HgCd₃Se₄ [P-43m], n-type conduction by HSE06 + SOC → thermopower at 600 K for a doping level of 1e+18 cm⁻³ -276 μV K⁻¹, thermopower at 600 K for a doping level of 1e+19 cm⁻³ -113 μV K⁻¹